Simulation summary

When ordered Ge0.5Sn0.5 [Pmma] is calculated with PBEsol, the aggregate shear-wave velocity V_S is 2.231 km/s and the Debye temperature derived from elastic moduli is 241.7 K. When Cd3Hg3Se2Te2S2 [Cm] is calculated with PBEsol, the aggregate shear-wave velocity V_S is 1.451 km/s and the Debye temperature derived from elastic moduli is 158.3 K. We ran PBEsol on LiCu2VSe3S [Cm] and found that its aggregate shear-wave velocity V_S is 1.660 km/s and its Debye temperature derived from elastic moduli is 195.9 K. When ordered LiAlS0.5Se1.5 [C2] is calculated with PBEsol, the aggregate shear-wave velocity V_S is 2.384 km/s and the Debye temperature derived from elastic moduli is 283.3 K. We ran Stillinger-Weber (force field) on Hg3STeSe [P2_1] and found that its aggregate shear-wave velocity V_S is 1.506 km/s and its Debye temperature derived from elastic moduli is 164.4 K. We ran PBEsol on ordered Ba0.25Ca0.75Si2 [R32] and found that its aggregate shear-wave velocity V_S is 2.922 km/s and its Debye temperature derived from elastic moduli is 348.1 K. When MgAgScTe3 [Cm] is calculated with HSE03, the aggregate shear-wave velocity V_S is 1.406 km/s and the Debye temperature derived from elastic moduli is 145.7 K. We ran vdW-DF-C09 on MgRuGa [Pmmm] and found that its aggregate shear-wave velocity V_S is 2.965 km/s and its Debye temperature derived from elastic moduli is 374.6 K. We ran PBEsol on Mg4S3O5 [R3] and found that its aggregate shear-wave velocity V_S is 3.857 km/s and its Debye temperature derived from elastic moduli is 551.5 K. We ran HSE06 on ordered Cs0.25Rb0.25K0.5Br [P2/m] and found that its aggregate shear-wave velocity V_S is 1.477 km/s and its Debye temperature derived from elastic moduli is 141.5 K. We ran PBEsol on ordered Mg0.5Zn0.5TlF3 [Fm-3m] and found that its aggregate shear-wave velocity V_S is 2.150 km/s and its Debye temperature derived from elastic moduli is 299.0 K. When LiTlMoF6 [P312] is calculated with PBEsol, the aggregate shear-wave velocity V_S is 1.293 km/s and the Debye temperature derived from elastic moduli is 170.4 K. When ordered Cd0.25Zn0.75S0.25Se0.75 [Cm] is calculated with PBEsol, the aggregate shear-wave velocity V_S is 2.199 km/s and the Debye temperature derived from elastic moduli is 258.5 K. When ordered Rb0.5K0.5TlAu2Te2 [C2/m] is calculated with PET-MAD-S 1.6 (machine-learned potential), the aggregate shear-wave velocity V_S is 1.376 km/s and the Debye temperature derived from elastic moduli is 145.0 K. When TlNaTeBr4Cl2 [C2] is calculated with HSE12, the aggregate shear-wave velocity V_S is 1.016 km/s and the Debye temperature derived from elastic moduli is 102.6 K. We ran PBEsol on Fe3GaPb2 [P6/mmm] and found that its aggregate shear-wave velocity V_S is 2.134 km/s and its Debye temperature derived from elastic moduli is 273.7 K. We ran PET-OMat-S (machine-learned potential) on Ru4ZrGe3 [Im-3m] and found that its aggregate shear-wave velocity V_S is 2.751 km/s and its Debye temperature derived from elastic moduli is 374.3 K. We ran PBEsol on Ti3Mn [Immm] and found that its aggregate shear-wave velocity V_S is 3.454 km/s and its Debye temperature derived from elastic moduli is 469.0 K. We ran PBEsol on ordered NaAgBr1.5I0.5 [P4/mmm] and found that its aggregate shear-wave velocity V_S is 1.513 km/s and its Debye temperature derived from elastic moduli is 172.1 K. When Hf3Fe2CoPt6 [C2/m] is calculated with MACE-MPA-0 (machine-learned potential), the aggregate shear-wave velocity V_S is 2.557 km/s and the Debye temperature derived from elastic moduli is 342.0 K. When SrGeS2 [Pm] is calculated with PBEsol, the aggregate shear-wave velocity V_S is 2.710 km/s and the Debye temperature derived from elastic moduli is 317.2 K. When ordered Ba0.25Sr0.5Ca0.25O [Cmmm] is calculated with rigid-ion Morse (force field), the aggregate shear-wave velocity V_S is 2.866 km/s and the Debye temperature derived from elastic moduli is 370.2 K. We ran PBEsol on CsBa2TaO5 [Immm] and found that its aggregate shear-wave velocity V_S is 2.400 km/s and its Debye temperature derived from elastic moduli is 305.9 K. We ran r2SCAN on RuBiSe [P2_1/c] and found that its aggregate shear-wave velocity V_S is 2.707 km/s and its Debye temperature derived from elastic moduli is 322.6 K. We ran PET-OMat-S (machine-learned potential) on RbCrTeS [Cm] and found that its aggregate shear-wave velocity V_S is 2.032 km/s and its Debye temperature derived from elastic moduli is 225.4 K. When Sc2TiZn6 [P6/mmm] is calculated with PBEsol, the aggregate shear-wave velocity V_S is 3.261 km/s and the Debye temperature derived from elastic moduli is 427.3 K. When Cd4SnSiO8 [P2/m] is calculated with HISS, the aggregate shear-wave velocity V_S is 2.831 km/s and the Debye temperature derived from elastic moduli is 418.9 K. When SrPbMgO2ICl [Cm] is calculated with PBEsol, the aggregate shear-wave velocity V_S is 1.779 km/s and the Debye temperature derived from elastic moduli is 207.7 K. We ran PET-OMat-S (machine-learned potential) on Fe6InPb5 [Imm2] and found that its aggregate shear-wave velocity V_S is 1.623 km/s and its Debye temperature derived from elastic moduli is 199.9 K. We ran PBEsol on Fe8Al [I4/mmm] and found that its aggregate shear-wave velocity V_S is 3.668 km/s and its Debye temperature derived from elastic moduli is 547.5 K. When Y2RhGe [Amm2] is calculated with PBEsol, the aggregate shear-wave velocity V_S is 2.197 km/s and the Debye temperature derived from elastic moduli is 264.2 K. When InPS3 [Immm] is calculated with PBEsol, the aggregate shear-wave velocity V_S is 1.898 km/s and the Debye temperature derived from elastic moduli is 221.5 K.